Calculations on the (10-11) W2Cs3Cl9 surface (P63/mmc) (top layer Cl, then Cs) with r2SCAN+U+rVV10 yield a shift of the outer Cl atoms toward the vacuum, relative to the slab midplane of -0.03 Å.

With r2SCAN, we obtain for the (0001) MoTi3C4 surface (R-3m) (top layer a half-occupied layer of Mo, then C) a shift of the outer Mo atoms toward the vacuum, relative to the slab midplane of -0.29 Å.

With r2SCAN+rVV10, we obtain for the (001) SiSeS surface (C2/m) (top layer Se, then S) a shift of the outer Se atoms toward the vacuum, relative to the slab midplane of 0.08 Å.

Calculations on the (100) surface of TaW7 (Im-3m) (ending in half a plane of W over TaW3) with r2SCAN yield a shift of the outer W atoms toward the vacuum, relative to the slab midplane of -0.26 Å.

With r2SCAN, we obtain for the (100) Pt2BaS3 surface (P41212) (top layer Pt, then S) a shift of the outer Pt atoms toward the vacuum, relative to the slab midplane of -0.24 Å.

Calculations on the (010) surface of LiAlCl4 (P21/c) (ending in 2 Cl (out of AlCl3) over AlCl (out of AlCl3) and Cl) with r2SCAN yield a shift of the outer Cl atoms toward the vacuum, relative to the slab midplane of 0.01 Å.

Calculations on the (100) double perovskite OsCoSr2O6 surface (I4/m) (top layer a half-occupied layer of O, then a half-occupied layer of O and Sr2CoOsO2) with r2SCAN yield a shift of the outer O atoms toward the vacuum, relative to the slab midplane of -0.20 Å.

Calculations on the (100) Hg3MgTe4 surface (P-43m) (top layer a half-occupied layer of Hg, then 2 Te) with r2SCAN+rVV10 yield a shift of the outer Hg atoms toward the vacuum, relative to the slab midplane of -1.44 Å.

With r2SCAN, we obtain for the (011) surface of Ca12Zn5In (Immm) (ending in half a plane of In over Ca) a shift of the outer In atoms toward the vacuum, relative to the slab midplane of -0.50 Å.

With r2SCAN+rVV10, we obtain for the (001) PbCl2-type BaBrCl surface (Pnma) (top layer Cl, then Ba) a shift of the outer Cl atoms toward the vacuum, relative to the slab midplane of 0.05 Å.

Calculations on the (111) surface of A15 Mo3Sn (Pm-3n) (ending in half a plane of Mo over Sn) with r2SCAN yield a shift of the outer Mo atoms toward the vacuum, relative to the slab midplane of -0.36 Å.

Calculations on the (111) Rh3PrC surface (Pm-3m) (top layer a half-occupied layer of C, then PrRh3) with r2SCAN yield a shift of the outer C atoms toward the vacuum, relative to the slab midplane of -0.75 Å.

With r2SCAN, we obtain for the (011) BaMoO6Se surface (P21/c) (top layer O, then a half-occupied layer of O and O) a shift of the outer O atoms toward the vacuum, relative to the slab midplane of -0.08 Å.

With r2SCAN, we obtain for the (100) Al2Sr3Ge4 surface (C2/m) (top layer a half-occupied layer of Sr, then SrGe) a shift of the outer Sr atoms toward the vacuum, relative to the slab midplane of -0.41 Å.

With r2SCAN, we obtain for the (0001) Sn7Mg12Ba2 surface (P-3) (top layer BaMg6Sn3, then Sn) a shift of the outer Ba atoms toward the vacuum, relative to the slab midplane of -0.06 Å and a shift of the outer Sn atoms toward the vacuum, relative to the slab midplane of 0.11 Å.

Calculations on the (101) Pr2O2Te surface (I4/mmm) (top layer Pr, then O) with r2SCAN yield a shift of the outer Pr atoms toward the vacuum, relative to the slab midplane of -0.25 Å.

With r2SCAN, we obtain for the (103) Al4RhLa2Ge2 surface (I4/mmm) (top layer La, then Al) a shift of the outer La atoms toward the vacuum, relative to the slab midplane of -0.17 Å.

Calculations on the (010) Cd2HgTe3 surface (Cc) (top layer HgCdTe2, then Cd2Te2) with r2SCAN+rVV10 yield a shift of the outer Te atoms toward the vacuum, relative to the slab midplane of 0.23 Å, a shift of the outer Hg atoms toward the vacuum, relative to the slab midplane of -0.61 Å and a shift of the outer Cd atoms toward the vacuum, relative to the slab midplane of -0.62 Å.

Calculations on the (0001) surface of BaSn5 (P6/mmm) (ending in half a plane of Ba over 2 Sn) with r2SCAN yield a shift of the outer Ba atoms toward the vacuum, relative to the slab midplane of -0.41 Å.

Calculations on the (110) surface of chalcopyrite CdSnP2 (I-42d) (ending in CdSnP2 over CdSnP2) with r2SCAN+rVV10 yield a shift of the outer Cd atoms toward the vacuum, relative to the slab midplane of -0.41 Å and a shift of the outer Sn atoms toward the vacuum, relative to the slab midplane of -0.45 Å.

Calculations on the (001) AlPdTm surface (Pnma) (top layer Tm, then Pd) with r2SCAN yield a shift of the outer Tm atoms toward the vacuum, relative to the slab midplane of -0.12 Å.

Calculations on the (100) Cr2ThB6 surface (Immm) (top layer Cr2ThB6, then Cr2ThB6) with r2SCAN yield a shift of the outer Th atoms toward the vacuum, relative to the slab midplane of 0.18 Å and a shift of the outer Cr atoms toward the vacuum, relative to the slab midplane of -0.17 Å.

With r2SCAN, we obtain for the (010) Ta2Nd2O7Cl2 surface (C2/m) (top layer Ta2Nd2O7Cl2, then Ta2Nd2O7Cl2) a shift of the outer Nd atoms toward the vacuum, relative to the slab midplane of -0.13 Å, a shift of the outer Ta atoms toward the vacuum, relative to the slab midplane of -0.12 Å and a shift of the outer Cl atoms toward the vacuum, relative to the slab midplane of 0.33 Å.

With r2SCAN, we obtain for the (100) NiTaP surface (Pnma) (top layer Ta, then Ni) a shift of the outer Ta atoms toward the vacuum, relative to the slab midplane of -0.46 Å.